DFT results

At the HSE12s level, the (0001) surface of Au2AgZn4 in R-3m (20.7 Å film) shows a density of states within about 0.2 eV of the Fermi energy of 0.247 states/eV per atom.
At the DFT-LDA level, Al₁₁Co₇Ge in P1 (intermediate pair) (remark: doubtful: it includes the strain energy of another functional's geometry) shows a binding energy Eb of the defect pair (negative for attraction) of 0.206 eV.
According to DFT-LDA, Cd₂Si₂As₃P in C2 has an average electron effective mass of 0.06 mₑ.
According to r2SCAN meta-GGA, the Yᵢ[0] defect in AgY₄ in I4/m (periodic cell with 25 atoms) has a maximum host-atom displacement of 1.541 Å.